DFT results

Formula	Symmetry	System	Theory	Remark	Result
Y8Cu7MgO20	P1	-	harmonic phonons (r2SCAN+U, with PBEsol+U's Born charges)	-	minimum Γ-point optical phonon frequency using r2SCAN with a Hubbard U correction (imaginary modes negative) 69 1/cm; ⟨ωph⟩ (r2SCAN+U) 319 1/cm; vibrational zero-point energy at the r2SCAN+U level 59.4 meV atom⁻¹; maximum phonon frequency (r2SCAN+U) 649 1/cm; RMS displacement of Mg along one axis at 0 K (r2SCAN+U) 0.0504 angstrom; average force constant of magnesium (r²SCAN+U) 175 N/m
PaFeSb	F-43m	-	r2SCAN	-	modulus of elasticity in shear 57 GPa; Young's modulus 143 GPa
rhombohedral Rb2Mo3O9(TeO3)	R3	-	r2SCAN, static, by perturbation theory	-	static powder d_eff 14.61 pm/V; max. static d_eff (all polarizations parallel) 25.32 pm/V
tetragonal Tb2MnO4(PO4)	I-4m2	(310) slab	r2SCAN+rVV10	-	γ_surf 1.0 J m-2
trigonal NaLaAl4Si4	P-3m1	-	r2SCAN, with independent particles	-	film extinction coefficient at 365 nm 2.72; real part of the film's complex refractive index at 365 nm 3.93
tetragonal MgI2(211) surface	P42/mnm	-	r2SCAN	-	γ_surf 0.1 J m-2
monoclinic In4Bi3(102) surface	P21/m	-	r2SCAN+rVV10	-	work function 4.1 eV
orthorhombic Zr2Ta2O9	Amm2	temperature: 300	HSE06	-	κph at 300 K along the most thermally conductive direction, from the BTE at the HSE06 level 13.10 W/mK; average isotopically pure lattice thermal conductivity at 300 K (BTE, HSE06) 9.05 W/mK; 4ph share of the total scattering rate of heat-carrying phonons at 300 K (HSE06 phonon BTE) 8.5 %; cutoff MFP giving half of the total lattice thermal conductivity at 300 K by the BTE with the HSE06 hybrid functional 19.9 nm; lattice thermal conductivity along the a axis at 300 K from the Boltzmann transport equation with HSE06 3.76 W/mK; κ_lat along the b axis at 300 K from the phonon Boltzmann equation in HSE06 13.10 W/mK
monoclinic OsAs2P2	P21/c	wavelength: 980, thickness: 1000, diameter: 20, bias: 1, gap: HSE06, bands: hse06	HSE06, with r2SCAN's spin-orbit correction	-	calculated absorber energy bandgap (Eg) in the photodiode 0.77 eV
rhombohedral Ti3Nb3Sb2	R32	-	r2SCAN+rVV10	-	volumetric mass density 7.75 g/cm^3; energy above the convex hull of competing phases 4 meV atom⁻¹; cohesive energy 5.50 eV per atom; total DOS at the Fermi energy 1.15 per eV per atom
Ba(BrO3)2	Pa-3	-	DD-r2SCANH with spin-orbit coupling	-	energy by which the lowest direct gap exceeds the band gap with the DD-r2SCANH functional 0.00 eV
Cd2NiO4	C2/m	-	r2SCAN+U	-	enthalpy of formation -1.0 eV per atom
trigonal Sr8LaHf3V6O27	P-31m	double counting: following, bands: r2scan, kelvin: 600	r2SCAN+DMFT at 600 K	with mostly assumed scattering	paramagnetic-state electron thermal conductivity at 600 K from dynamical mean-field theory 3.2 W/mK
CaNi5O10	C2/m	-	r2SCAN	-	average volume per atom 12 Å³/atom
tetragonal ordered BaZr0.75Ti0.25O3	I4mm	-	HSE06, of the electrons alone, at long wavelengths	-	birefringence magnitude 0.012; real part of the refractive index 2.110
orthorhombic HgGeSe3	C2221	-	an optimally tuned hybrid (PBE-based, with a spin-orbit correction)	-	calculated optimally tuned hybrid-functional separation between the lowest direct gap and the fundamental gap 0.00 eV